{"compound": "a (111) superlattice of rock-salt MgO and CaO", "system": "2 and 2 cation planes in turn, stress-free, space group R-3m, pseudocubic axes a ≤ b ≤ c", "method": "DFT (LDA)", "remark": "not checked against measurements", "a [Å]": 4.446, "lattice parameter b [Å]": 4.446, "c-axis lattice constant [Å]": 4.446, "cell volume divided by the number of formula units [Å³]": 21.98, "largest absolute difference between a cell angle and 90° [°]": 0.1}
{"compound": "(001) BaTiO₃/BaZrO₃ perovskite SL", "system": "1 and 1 cation planes in turn, stress-free, space group Amm2, pseudocubic axes a ≤ b", "method": "r2SCAN+rVV10", "remark": "not checked against measurements", "a [Å]": 4.151, "lattice parameter b [Å]": 4.151, "c-axis lattice constant [Å]": 4.047, "cell volume divided by the number of formula units [Å³]": 69.72, "average bond angle at the anions bridging octahedra [°]": 173.9, "largest absolute difference between a cell angle and 90° [°]": 0.3}
{"compound": "vacancy-compensated Zr-doped Al₀.₇₅Sc₀.₂₅N in the layered hexagonal phase, kept flat, with 6.25% Zr and 2.08% vacancies per cation site", "system": "in-plane lattice fixed to that of wurtzite (0001) at +2% biaxial strain, one Al₃₂Sc₁₂Zr₃N₄₈ special quasirandom structure", "method": "DFT (LDA)", "remark": "not checked against measurements", "lattice constant a [Å]": 3.325, "c-axis lattice parameter [Å]": 4.344}
{"compound": "polar orthorhombic (space group No. 29) Hf₀.₅Zr₀.₅O₂ with Sr on 3.12% of cation sites, compensating V_O on 1.56% and uncompensated V_O on 3.12% of O sites", "system": "stress-free, Zr₁₆Hf₁₅SrO₆₁ SQS supercell, one configuration", "method": "r2SCAN+rVV10", "remark": "not checked against measurements", "lattice constant a [Å]": 5.239, "lattice constant b [Å]": 5.050, "c-axis lattice parameter [Å]": 5.084}
{"compound": "AlN, layered hexagonal, buckling suppressed by constraint, cation-site dopants Sr (12.5%) and Hf (12.5%)", "system": "stress-free, Al₃₆Sr₆Hf₆N₄₈ SQS supercell, one configuration", "method": "DFT-PBEsol", "remark": "not checked against measurements", "lattice constant a [Å]": 3.521, "c-axis lattice parameter [Å]": 4.281}
{"compound": "perovskite (SrZrO₃)_8 cell with 1 O missing and In occupying 2 of the Zr positions", "system": "configuration: lowest-energy found, stress: none, space group: Pm, axes: pseudocubic (a ≤ b ≤ c)", "method": "r2SCAN+rVV10", "remark": "not checked against measurements", "a [Å]": 4.098, "lattice parameter b [Å]": 4.101, "c-axis lattice constant [Å]": 4.109, "cell volume divided by the number of formula units [Å³]": 69.06, "average bond angle at the anions bridging octahedra [°]": 155.1, "largest absolute difference between a cell angle and 90° [°]": 0.5}
{"compound": "vacancy-compensated Si-doped Al₀.₇₅Sc₀.₂₅N in the layered hexagonal phase, kept flat, with 6.25% Si and 2.08% vacancies per cation site", "system": "in-plane lattice fixed to that of wurtzite (0001) at -1% biaxial strain, one Al₃₂Sc₁₂Si₃N₄₈ special quasirandom structure", "method": "DFT-r2SCAN", "remark": "not checked against measurements", "lattice constant a [Å]": 3.184, "c-axis lattice parameter [Å]": 4.580}
{"compound": "GaN, layered hexagonal, buckling suppressed by constraint, cation-site dopants Ca (16.7%) and Sn (16.7%)", "system": "stress-free, Ga₃₂Ca₈Sn₈N₄₈ SQS supercell, one configuration", "method": "r2SCAN+rVV10", "remark": "not checked against measurements", "lattice constant a [Å]": 3.489, "c-axis lattice parameter [Å]": 4.704}
{"compound": "layered hexagonal (held flat) AlN with Mg on 25% of the cation sites and Hf on 25% of the cation sites, with the dopants confined to every second basal plane", "system": "stress-free, Al24Mg12Hf12N48 cell", "method": "DFT (LDA)", "remark": "not checked against measurements", "lattice constant a [Å]": 3.467, "c-axis lattice parameter [Å]": 4.308}
{"compound": "layered hexagonal (held flat) GaN with Be on 25% of the cation sites and Ge on 25% of the cation sites", "system": "stress-free, one quasi-random Ga24Be12Ge12N48 cell", "method": "DFT-r2SCAN", "remark": "not checked against measurements", "lattice constant a [Å]": 3.152, "c-axis lattice parameter [Å]": 4.893}
{"compound": "cubic rocksalt (B1) GaN with magnesium and tin substituting 12.5% and 12.5% of the cations, respectively", "system": "stress-free, Ga₃₆Mg₆Sn₆N₄₈ SQS supercell, one configuration", "method": "DFT-r2SCAN", "remark": "not checked against measurements", "lattice constant a [Å]": 4.287}
{"compound": "polar Pca2₁ phase of Hf₀.₇₅Zr₀.₂₅O₂ with 6.25 cat.% Mg and compensating vacancies on 3.12% of O sites", "system": "stress-free, Hf₂₃Zr₇Mg₂O₆₂ SQS supercell, one configuration", "method": "r2SCAN+rVV10", "remark": "not checked against measurements", "lattice constant a [Å]": 5.212, "lattice constant b [Å]": 5.033, "c-axis lattice parameter [Å]": 5.068}
{"compound": "Al₀.₆₇Sc₀.₃₃N, layered hexagonal, buckling suppressed by constraint, cation-site dopants Zn (8.33%) and Hf (8.33%)", "system": "stress-free, Al₂₄Sc₁₆Hf₄Zn₄N₄₈ SQS supercell, one configuration", "method": "r2SCAN+rVV10", "remark": "not checked against measurements", "lattice constant a [Å]": 3.477, "c-axis lattice parameter [Å]": 4.372}
{"compound": "PbTiO₃ with the perovskite structure", "system": "(111) film, ε∥ = 0% (biaxial), Cm, pc axes a ≤ b ≤ c", "method": "r2SCAN+rVV10", "remark": "not checked against measurements", "a [Å]": 3.937, "lattice parameter b [Å]": 3.937, "c-axis lattice constant [Å]": 4.053, "cell volume divided by the number of formula units [Å³]": 62.80, "average bond angle at the anions bridging octahedra [°]": 168.7, "largest absolute difference between a cell angle and 90° [°]": 1.4}
{"compound": "cubic rocksalt (B1) GaN with zinc and tungsten substituting 12.5% and 4.17% of the cations, respectively", "system": "stress-free, Ga₄₀Zn₆W₂N₄₈ SQS supercell, one configuration", "method": "DFT (LDA)", "remark": "not checked against measurements", "lattice constant a [Å]": 4.210}
{"compound": "RP Sr₅Ti₄O₁₃", "system": "(001) film clamped to the lattice of LaNiO3, space group Ccce, the ideal Ruddlesden-Popper cell's axes a ≤ b", "method": "DFT-PBEsol", "remark": "not checked against measurements", "a [Å]": 3.796, "lattice parameter b [Å]": 3.796, "c-axis lattice constant [Å]": 36.524, "cell volume divided by the number of formula units [Å³]": 263.09, "average bond angle at the anions bridging octahedra [°]": 169.5}
{"compound": "zinc-blende-type AlN alloyed with Li and Ta at cation fractions of 16.7% and 16.7%, respectively", "system": "stress-free, Al₃₂Li₈Ta₈N₄₈ SQS supercell, one configuration", "method": "DFT (LDA)", "remark": "not checked against measurements", "lattice constant a [Å]": 4.438}
{"compound": "rocksalt-structured ZnO with substitutional Sn (4.17% of cation sites) and charge-compensating cation vacancies (4.17% of cation sites)", "system": "stress-free, Zn₄₄Sn₂O₄₈ SQS supercell, one configuration", "method": "DFT-PBEsol", "remark": "not checked against measurements", "lattice constant a [Å]": 4.279}
{"compound": "Al₀.₇₅Sc₀.₂₅N in the zinc blende structure with beryllium occupying 8.33% of the cation sites and oxygen 8.33% of the anion sites", "system": "stress-free, Al₃₂Sc₁₂Be₄N₄₄O₄ SQS supercell, one configuration", "method": "DFT-r2SCAN", "remark": "not checked against measurements", "lattice constant a [Å]": 4.468}
{"compound": "cubic rocksalt (B1) Al₀.₇₅Sc₀.₂₅N with zinc and zirconium substituting 2.08% and 2.08% of the cations, respectively", "system": "stress-free, Al₃₄Sc₁₂ZrZnN₄₈ SQS supercell, one configuration", "method": "DFT-r2SCAN", "remark": "not checked against measurements", "lattice constant a [Å]": 4.197}
{"compound": "12.5 cat% La-doped polar orthorhombic HfO₂ (Pca21) with charge-compensating vacancies on 3.12% of the oxygen sites and dopants sequentially filling neighboring cation layers perpendicular to the c axis", "system": "unstrained Hf₂₈La₄O₆₂ supercell", "method": "DFT-HSE06", "remark": "not checked against measurements; the polar phase is strongly distorted", "lattice constant a [Å]": 5.260, "lattice constant b [Å]": 5.129, "c-axis lattice parameter [Å]": 5.135}
{"compound": "GaN, layered hexagonal, buckling suppressed by constraint, cation-site dopants Zn (8.33%) and Ti (8.33%)", "system": "in-plane lattice fixed to that of wurtzite (0001) at -2% biaxial strain, one Ga₄₀Zn₄Ti₄N₄₈ special quasirandom structure", "method": "DFT-PBEsol", "remark": "not checked against measurements", "lattice constant a [Å]": 3.135, "c-axis lattice parameter [Å]": 5.178}
{"compound": "BaO:Ca (rock salt, 1 Ca_Ba in 16 f.u.)", "system": "R3m, cell relaxed at zero pressure, pseudocubic frame with a ≤ b ≤ c", "method": "DFT-PBEsol", "remark": "not checked against measurements", "a [Å]": 5.458, "lattice parameter b [Å]": 5.458, "c-axis lattice constant [Å]": 5.458, "cell volume divided by the number of formula units [Å³]": 40.65}
{"compound": "ZnO, layered hexagonal, buckling suppressed by constraint, cation-site dopants Li (4.17%) and B (4.17%)", "system": "stress-free, Zn₄₄Li₂B₂O₄₈ SQS supercell, one configuration", "method": "DFT (LDA)", "remark": "not checked against measurements", "lattice constant a [Å]": 3.312, "c-axis lattice parameter [Å]": 4.510}
{"compound": "coherent, periodic multilayer of rock-salt-type MgO and ZnO with layers parallel to (001)", "system": "2/1 cation-plane stacking, stress-free, I4/mmm, pseudocubic a ≤ b", "method": "r2SCAN+rVV10", "remark": "not checked against measurements", "a [Å]": 4.216, "lattice parameter b [Å]": 4.216, "c-axis lattice constant [Å]": 4.209, "cell volume divided by the number of formula units [Å³]": 18.70}
{"compound": "rocksalt-structured ZnO with substitutional La (4.17% of cation sites) and charge-compensating cation vacancies (2.08% of cation sites)", "system": "stress-free, Zn₄₅La₂O₄₈ SQS supercell, one configuration", "method": "DFT-r2SCAN", "remark": "not checked against measurements", "lattice constant a [Å]": 4.323}
{"compound": "zinc-blende-type AlN alloyed with Ca and Ge at cation fractions of 16.7% and 16.7%, respectively", "system": "stress-free, Al₃₂Ca₈Ge₈N₄₈ SQS supercell, one configuration", "method": "DFT-PBEsol", "remark": "not checked against measurements", "lattice constant a [Å]": 4.522}
{"compound": "cubic rocksalt (B1) Al₀.₆₇Sc₀.₃₃N with zinc and silicon substituting 8.33% and 8.33% of the cations, respectively", "system": "stress-free, Al₂₄Sc₁₆Si₄Zn₄N₄₈ SQS supercell, one configuration", "method": "DFT (LDA)", "remark": "not checked against measurements", "lattice constant a [Å]": 4.184}
{"compound": "rock salt GaN with Be on 8.33% of the cation sites and Sn on 8.33% of the cation sites", "system": "stress-free, one quasi-random Ga40Be4Sn4N48 cell", "method": "r2SCAN+rVV10", "remark": "not checked against measurements", "lattice constant a [Å]": 4.247}
{"compound": "GaN, layered hexagonal, buckling suppressed by constraint, cation-site dopants Zn (16.7%) and Ge (16.7%)", "system": "stress-free, Ga₃₂Zn₈Ge₈N₄₈ SQS supercell, one configuration", "method": "DFT (LDA)", "remark": "not checked against measurements", "lattice constant a [Å]": 3.281, "c-axis lattice parameter [Å]": 4.673}
{"compound": "layered hexagonal (held flat) ZnO with Be on 25% of the cation sites", "system": "clamped to the wurtzite phase's (0001) plane at +2% biaxial strain, one quasi-random Zn36Be12O48 cell", "method": "DFT (LDA)", "remark": "not checked against measurements", "lattice constant a [Å]": 3.115, "c-axis lattice parameter [Å]": 4.746}
{"compound": "AlN, layered hexagonal, buckling suppressed by constraint, cation-site dopants Zn (16.7%) and Zr (16.7%)", "system": "in-plane lattice fixed to that of wurtzite (0001) at 0% biaxial strain, one Al₃₂Zn₈Zr₈N₄₈ special quasirandom structure", "method": "r2SCAN+rVV10", "remark": "not checked against measurements", "lattice constant a [Å]": 3.221, "c-axis lattice parameter [Å]": 4.643}